CaAuCuGe₂ in No. 119; r2SCAN; ρph(300 K) in the ab plane 21.50 μΩ-cm; phonon-limited resistivity along the c axis at room temperature 11.98 μΩ-cm; electron-phonon interaction constant lambda 0.480; electron mean free path λ (300 K) 8.324 nm
LaCoGe₃ in No. 107; PBEsol; ρph(300 K) in the ab plane 25.63 μΩ-cm; phonon-limited resistivity along the c axis at room temperature 24.20 μΩ-cm; electron-phonon interaction constant lambda 0.261; electron mean free path λ (300 K) 8.558 nm
LaCuSb in No. 186, lattice fixed to that of LaPtSb; r2SCAN (remark: doubtful); ρph(300 K) in the ab plane 165.2 μΩ-cm; phonon-limited resistivity along the c axis at room temperature 186.7 μΩ-cm; electron-phonon interaction constant lambda 1.367; electron mean free path λ (300 K) 1.012 nm
HfTiMoPd in P4mm; r2SCAN; ρph(300 K) in the ab plane 17.32 μΩ-cm; phonon-limited resistivity along the c axis at room temperature 24.65 μΩ-cm; electron-phonon interaction constant lambda 0.412; electron mean free path λ (300 K) 8.071 nm
NiAs-type TiAs, pressurized to 6 GPa; PBEsol; ρph(300 K) in the ab plane 46.20 μΩ-cm; phonon-limited resistivity along the c axis at room temperature 24.81 μΩ-cm; electron-phonon interaction constant lambda 0.352; electron mean free path λ (300 K) 3.691 nm
Zr₂Cu₂Ag₂InAl in No. 115; r2SCAN; ρph(300 K) in the ab plane 23.70 μΩ-cm; phonon-limited resistivity along the c axis at room temperature 22.55 μΩ-cm; electron-phonon interaction constant lambda 0.420; electron mean free path λ (300 K) 6.213 nm
LaAgSb in No. 194; r2SCAN; ρph(300 K) in the ab plane 150.9 μΩ-cm; phonon-limited resistivity along the c axis at room temperature 104.8 μΩ-cm; electron-phonon interaction constant lambda 0.964; electron mean free path λ (300 K) 1.526 nm
Hf3TaC2N2 in P4/mmm, on the lattice of Hf3ZrC2N2; PBEsol; ρph(300 K) in the ab plane 26.42 μΩ-cm; phonon-limited resistivity along the c axis at room temperature 24.84 μΩ-cm; electron-phonon interaction constant lambda 0.858; electron mean free path λ (300 K) 4.239 nm